We ran r2SCAN on In2BiSbO4 (P2/m) and found that its mixing enthalpy with respect to R$\bar{3}$m InBiO$_{2}$ and R$\bar{3}$m InSbO$_{2}$ is -4.372 meV/atom.